{"formula": "thenardite (Na2SO4)", "sg": "Fddd", "case": "electrons", "xc": "r2SCAN + spin-orbit coupling", "Seebeck coefficient at 300 K (doping 1e+18 per cm³) [μV/K]": -411, "Seebeck coefficient at 300 K (doping 1e+19 per cm³) [μV/K]": -220, "Seebeck coefficient at 300 K (doping 1e+20 per cm³) [μV/K]": -72}
{"formula": "barium ruthenium hydride (Ba2RuH6)", "sg": "Fm-3m", "case": "n-type conduction", "xc": "r2SCAN + spin-orbit coupling", "Seebeck coefficient at 600 K (doping 1e+18 per cm³) [μV/K]": -742, "Seebeck coefficient at 600 K (doping 1e+19 per cm³) [μV/K]": -544, "Seebeck coefficient at 600 K (doping 1e+20 per cm³) [μV/K]": -346, "Seebeck coefficient at 600 K (doping 1e+21 per cm³) [μV/K]": -151}